| Compound | Space group | Method | Remark | Result |
|---|---|---|---|---|
| TaZnAl$_{2}$ | I4/mmm, No. 139 | vdW-DF3-opt2 | - | E$_{f}$ -0.19 eV/atom |
| OsCuC$_{5}$N$_{6}$O | I4mm, No. 107 | LAK | doubtful | direction-averaged hole mass m$_{h}$ (harmonic mean) 4.037 mₑ |